{"compound": "3C-SiC", "space_group": "F-43m", "system": "point defect C_i, 3C polytype, charge +1, spin 1/2, about D2 symmetry, nucleus: C with 4 Si at 1.84 to 1.90 Å, 2.79 Å from the atom with the most spin, mean of 4 alike", "method": "r²SCAN on HSE06 geometries", "remark": "in a test radical the isotropic part was over 25% off the all-electron value", "isotropic ¹³C hyperfine coupling constant [MHz]": 22.6, "axial component b of the carbon-13 hyperfine tensor (A∥ = a + 2b) [MHz]": 3.59}